compound  space group  case  method  remark  result  measured
CuMgO₄V  Cmcm, orthorhombic  -  r2SCAN0  -  mean atomic volume 10.9 A^3/atom  -
Sc3Al5O12  R-3  -  r²SCAN  -  ε(0) 14.1  -
BaCaGe  Pnma, orthorhombic  -  r²SCAN  -  net spin moment 0.00 Bohr magnetons per atom  -
TiW₇  R-3m, rhombohedral  (10-11)-oriented surface  r2SCAN+rVV10  -  E_surf 4.13 J/m2  -
Ge₂KN₃  Cmc2₁, orthorhombic  -  r2SCAN+rVV10  -  formation enthalpy -0.34 eV atom⁻¹  -
MgBe2Se3  Cmc21  -  r2SCAN+rVV10  -  computed direct gap Eg^dir 4.01 eV  -
Fe₂HfSi₂  Pbcm, orthorhombic  -  r²SCAN  -  shear modulus G 104 GPa; Young's modulus of elasticity 260 GPa  -
F₇PaRb₂  C2/c, monoclinic  (1 0 -1)-oriented surface  r²SCAN  -  ionization potential 8.03 eV  -
B₂HfTc  Pnma, orthorhombic  -  r²SCAN  -  mean atomic volume 11.4 A^3/atom  -
Pt₇Ru  Fm-3m, cubic  (2 1 1)-oriented surface  r²SCAN  -  E_surf 2.00 J/m2  -
C₆Cs₂IrLiN₆  Fm-3m, cubic  -  r²SCAN  -  net spin moment 0.00 Bohr magnetons per atom  -
Mg₂Sb₂Sr  P-3m1, trigonal  temperature: 300, grain: 20  Boltzmann equation in PBEsol  -  directionally averaged lattice thermal conductivity κl at 300 K from the phonon BTE with PBEsol force constants 6.41 W/mK; smallest principal value of the PBEsol BTE lattice thermal conductivity tensor at 300 K 6.29 W/mK; ratio of κph in the most conductive direction to that in the least conductive (300 K, Boltzmann equation, PBEsol) 1.03; phonon ⟨Γ/ω⟩ at 300 K (PBEsol, BTE) 1.05 %; coherence fraction κC/κL at 300 K (PBEsol, BTE) 1.17 %; directionally averaged κL at 300 K for 20 nm grains from the PBEsol phonon BTE 2.47 W/mK  -
AgBiOS  P4/nmm, tetragonal  -  r2SCAN+rVV10  -  theoretical density 8.63 g cm⁻³; decomposition energy (negative if stable) 8 meV atom⁻¹; cohesive energy Ec 3.66 eV atom⁻¹  -
CuTiV  P4/nmm, tetragonal  -  r²SCAN  -  bulk elastic modulus 128 GPa  -
LiPdSn  P4/nmm, tetragonal  -  r2SCAN+rVV10  -  formation enthalpy -0.46 eV atom⁻¹  -
Ca₅Ni₂P  I4/mcm, tetragonal  -  r²SCAN  -  formation enthalpy -0.40 eV atom⁻¹  -
GaN₂Zr₃  P6₃/mmc, hexagonal  -  r²SCAN  -  lowest principal value of ρe-ph at 300 K from r2SCAN with any correction for spin-orbit interaction 66.98 μΩ·cm  -
CaFe2O4-type O₄SrY₂  -  -  an independent-particle absorption spectrum (r2SCAN, shifted to HSE06's gap)  -  computed absorption onset relative to the band gap 0.65 eV; double refraction for 589 nm light 0.037; optical constant n at 589 nm 1.93  -
CHf₃Si  Cmcm, orthorhombic  -  the Boltzmann equation for a metal (r2SCAN, scaled by Ziman's formula, with PBEsol's spin-orbit correction)  -  phonon-limited resistivity at 77 K from the Ziman formula (r2SCAN, including any spin-orbit correction) 4.19 μΩ·cm  -
GaLi₂Pt  F-43m, cubic  -  Eliashberg theory (on r2SCAN's linear response, with PBEsol's spin-orbit correction)  -  λ⟨ω²⟩ (r2SCAN, with any SOC correction) 216 meV²; logarithmically averaged phonon energy ħω_log 13.3 meV  -
Co₂FeMn  P4/mmm, tetragonal  -  r²SCAN  -  mean atomic volume 11.5 A^3/atom  -
BiO₃Y  R3c, rhombohedral  -  HSE  -  net spin moment 0.00 Bohr magnetons per atom  -
CaSe  F-43m  -  r²SCAN  -  bulk elastic modulus 35 GPa  CaSe (Fm-3m): bulk modulus 52 GPa (298 K, isothermal)
Mo2Si  P-31m  -  r²SCAN  -  formation enthalpy 0.28 eV atom⁻¹  -
spinel MgSe₄Y₂  -  -  r2SCAN's bands fitted to HSE06's (with spin-orbit coupling)  -  HSE06+SOC band gap of the bands used 2.04 eV  -
NiO₁₈V₁₁  P1, triclinic  -  r2SCAN, for the best-conducting or the mean polarisation  above a zero of ε1 at 1.57 eV that is too damped to count  energy ħω_pl of the lowest plasma resonance (highest-conductivity or mean polarisation) 11.44 eV  -
Tl2IrF6  P-3m1  -  r²SCAN  -  formation enthalpy -1.90 eV atom⁻¹  -
La5N4Cl  C2/m  (31-2) surface  r2SCAN+rVV10  -  electron work function 1.85 eV  -
GeNb₄Ni  I422, tetragonal  (1 1 1)-oriented surface, spin-restricted  r²SCAN  -  electron work function 4.02 eV  -
AgSbTeO6  P-31c  -  derived from AMSET without the carriers' screening of phonons (r2SCAN's bands fitted to HSE06's, with spin-orbit coupling), and from the phonons' Boltzmann equation (r2SCAN)  -  n-type zT_max at 600 K with κ_lat extrapolated from 300 K 0.064  -
In₂IrLa₅  Pbam, orthorhombic  (2 0 1)-oriented surface  r2SCAN+rVV10  -  E_surf 0.93 J/m2  -
Zn2TiON2  Cmc21  -  r²SCAN  -  bulk elastic modulus 131 GPa  -